First-principles data

TaGe (space group #198) by DFT-r2SCAN (remark: metallic, and in good metals electrons carry most of the heat) -> electronic thermal conductivity from the Wiedemann–Franz law at 300 K 36 W/(m·K), B/G 1.90, speed of sound (longitudinal) 5.03 km s⁻¹, shear wave velocity 2.80 km s⁻¹, average speed of sound 3.11 km s⁻¹, ΘD 363 K, minimum lattice thermal conductivity κ_min 0.91 W/(m·K)
SrCoIrSi2 (space group I-4m2) by DFT-r2SCAN (remark: metallic, and in good metals electrons carry most of the heat) -> electronic thermal conductivity from the Wiedemann–Franz law at 300 K 41 W/(m·K), B/G 1.22, speed of sound (longitudinal) 5.04 km s⁻¹, shear wave velocity 3.16 km s⁻¹, average speed of sound 3.48 km s⁻¹, ΘD 401 K, minimum lattice thermal conductivity κ_min 0.95 W/(m·K)
Zr3Hf4N8 (space group #12) by DFT-r2SCAN (remark: metallic, and in good metals electrons carry most of the heat) -> electronic thermal conductivity from the Wiedemann–Franz law at 300 K 38 W/(m·K), B/G 1.41, speed of sound (longitudinal) 6.93 km s⁻¹, shear wave velocity 4.19 km s⁻¹, average speed of sound 4.63 km s⁻¹, ΘD 595 K, minimum lattice thermal conductivity κ_min 1.6 W/(m·K)
Zr3GeO (space group #63) by DFT-r2SCAN (remark: metallic, and in good metals electrons carry most of the heat) -> electronic thermal conductivity from the Wiedemann–Franz law at 300 K 18 W/(m·K), B/G 1.93, speed of sound (longitudinal) 6.13 km s⁻¹, shear wave velocity 3.39 km s⁻¹, average speed of sound 3.78 km s⁻¹, ΘD 439 K, minimum lattice thermal conductivity κ_min 1.1 W/(m·K)